a collision-limit estimate on r2SCAN-D4//PBE0-D3(BJ) predicts that the gas-phase reaction [ScCl3]2 → 2 ScCl3 (remark: not checked against measurements) has a log10 of an upper bound on the high-pressure rate constant in s⁻¹ (200 °C) of -3.1, a log10 of an upper bound on the high-pressure rate constant in s⁻¹ (300 °C) of 0.7 and a log10 of an upper bound on the high-pressure rate constant in s⁻¹ (400 °C) of 3.4.